- RuCoAl2 in P4/mmm: r2SCAN-L density of states within about 0.4 eV of the Fermi energy 0.656 states/eV per atom
- tetragonal Al5V4 in I4/mmm, no. 139: PET-OMat-S (machine-learned potential) E_form -0.19 eV atom⁻¹
- rhombohedral MoTiZr2C4 in R3m, no. 160, neutral C interstitial (C_i), vs. pure elements, 32 atoms/cell: DFT (LDA) (remark: doubtful: it includes the strain energy of another functional's geometry) formation energy 2.63 eV
- cubic BiAu7 in Fm-3m, no. 225, neutral H interstitial (H_i), 32 atoms per supercell: MS-B86bl density of states within about 0.4 eV of the Fermi energy 0.324 states/eV per atom
- trigonal Al3Cu2 in P-3m1, no. 164: SCAN density of states within about 0.4 eV of the Fermi energy 0.250 states/eV per atom
- La3LuO6 in R-3, neutral Lu interstitial, 40-atom cell: hybrid DFT (HSE06) theoretical largest energy gap near the Fermi level 4.088 eV, theoretical energy gap between occupied and unoccupied states 0.108 eV, net spin magnetic moment per cell 1 μ_B, maximum local spin moment 0.037 μ_B
- tetragonal CaBa in P4/nmm, no. 129, (110) surface, t_film = 9.9 Å: hybrid DFT (HSE06) (remark: doubtful: it includes the strain energy of another functional's geometry) specific surface energy 0.38 J m-2
- tetragonal TaVO4 in I41md, no. 109, Hf dopant on a Ta site (Hf_Ta), sublattice concentration 1/6: revM11 (remark: doubtful: the run may have ended in a false, metastable or unconverged electronic or spin state) theoretical largest energy gap near the Fermi level 0.999 eV, theoretical energy gap between occupied and unoccupied states 0.000 eV